Simulation summary

| formula | symmetry | case | functional | result | measured |
|---|---|---|---|---|---|
| copper oxide Cu7O8 | Immm | - | r2SCAN | formation energy -0.66 eV/atom | - |
| palladium silver arsenide Pd2AgAs | P4/mmm | - | r2SCAN | atomic volume 16.0 Å3/atom | - |
| rhodarsenide (Rh2As) | - | - | PBE | crystal density 10.61 g/cc; cohesive energy (E_coh) 5.18 eV/atom; Fermi-level density of states 0.74 per eV per atom | - |
| AlPS4 | P-42c | - | r2SCAN | crystal density 2.01 g/cc; decomposition energy (negative if stable) -28 meV per atom; cohesive energy (E_coh) 3.83 eV/atom | - |
| Li-V-Rh compound LiVRh2 | Fm-3m | - | HSE06 | computed bandgap energy 0.00 eV | - |
| magnesium antimonide Mg3Sb2 | P-3m1 | - | r2SCAN | formation energy -0.49 eV/atom | formation enthalpy -68.1 kcal/mol |
| barium manganese oxide Ba3Mn2O8 | R-3m | species: O2, start: crystal | a search for the first decomposition (r²SCAN), in part estimated by learned potentials | O2 release energy 2.61 eV per molecule; relative mass loss Δm/m0 for the first O2 release step 2.5 % | - |
| Cs2NaErF6 | Fm-3m | - | r²SCAN0 | atomic volume 17.9 Å3/atom | - |
| Lu2MgGe2 | P4/mbm | - | r2SCAN | magnetization M 0.00 μB per atom | - |
| barium gallium ruthenium oxide BaGaRuO5 | C2/c | - | r2SCAN | atomic volume 13.7 Å3/atom | - |
| Cs-Sn compound CsSn | C2/c | - | mBJ | computed Tran–Blaha modified Becke–Johnson (TB-mBJ) electronic band gap 1.61 eV | - |
| lithium lanthanum bismuth iodide LiLa2BiI6 | Cm | - | r²SCAN+D4 | formation energy -1.51 eV/atom | - |